Simulation summary

Compound, Case, Functional, Remark, Average adsorption energy per adsorbate at a coverage of 0.5 nm⁻² (negative if bound) [eV], Average adsorption energy per adsorbate at a coverage of 1.1 nm⁻² (negative if bound) [eV], Average adsorption energy per adsorbate at a coverage of 1.6 nm⁻² (negative if bound) [eV], Average adsorption energy per adsorbate at a coverage of 2.7 nm⁻² (negative if bound) [eV], Average adsorption energy per adsorbate at a coverage of 3.2 nm⁻² (negative if bound) [eV]
"adsorbed 1,5-COD layer on Ir(100)", "1.86 nm² cell, cod: 1,5-cyclooctadiene", r2SCAN+rVV10//rev-vdW-DF2, "not checked against measurements; may be too high, as it was run without spin", -3.34, -3.30, -3.13, -2.55, -2.28